r²SCAN run on Zr on InAs(110) finished: interfacial energy = -1.55 J m-2
r²SCAN run on Mg on Si(111) finished: interfacial energy = 0.419 J m-2
r²SCAN run on Gd₃Si₅ on ZnSe(001) finished: interfacial energy = -0.837 J m-2
r²SCAN run on Mo on AlGaAs₂(001) finished: interfacial energy = 1.48 J m-2
r²SCAN run on Ir on AlAs(110) finished: interfacial energy = 0.645 J m-2
r²SCAN run on Gd on BP(110) finished: interfacial energy = -2.07 J m-2
r²SCAN run on MoSi2 on Ga2AsSb(110) finished: interfacial energy = 1.62 J m-2
r²SCAN run on YSi on BeTe(110) finished: interfacial energy = -0.919 J m-2
r²SCAN run on Na on Ge(110) finished: interfacial energy = 0.0543 J m-2
r²SCAN run on TiC on InP(001) finished: interfacial energy = 0.715 J m-2
r²SCAN run on Tl on BeTe(110) finished: interfacial energy = 0.189 J m-2
r²SCAN run on Rh on Ga₂AsSb(110) finished: interfacial energy = -0.111 J m-2